uncharged 180° domain wall in an SnS-type monolayer of Sn2SSe (Sn and S above, Sn and Se below), supercell of 6 cells with a pair of walls, initialized on a top-metal row | DFT-PBEsol (remark: not checked against measurements; the wall may be at a saddle, and functionals differ widely) | DW energy EDW (negative if the striped state is preferred): 9.09 meV/Å | maximum polar displacement between domain walls normalized to the single-domain value: 0.61